DFT results

(101) surface of α-cristobalite SiO2 with a single-silanol density of 4.9 nm⁻², O atom (in C12H14O3Y; bonded to 2 O) of the adsorbed product of the step O-Y(MeCp)2* + O3 → O-Y(MeCp)(MeCpO3)* (earlier: Y(MeCp)3 binds at O-H and loses MeCp as MeCpH), adsorbed at a surface density of 0.61 × 10¹⁴ per cm² / HSE06 ΔSCF on r²SCAN+rVV10 geometries (remark: not checked against measurements; the product may have lower forms; less sure, as electrons probably drifted into a level that the hole pulls down) / core-level O 1s binding-energy shift relative to O bonded to 2 O in gaseous O3: -7.46 eV
aminated monoclinic HfO2(001), with 3.8 bridging NH2 and 3.8 bridging OH per nm², surface Hf atom (bonded to 6 O; 1.7 Å below the adsorbate-free surface's top heavy atom) beside reacted Sn(NMe2)4 (turned into C8H25N4Sn (with H from the slab, on Hf and N)), coverage 0.95 per nm² / r²SCAN+rVV10 (remark: the surface is metastable, as it has a lower form; other products may be lower) / shortest Hf-O bond distance: 1.98 Å / longest Hf–O bond length: 2.33 Å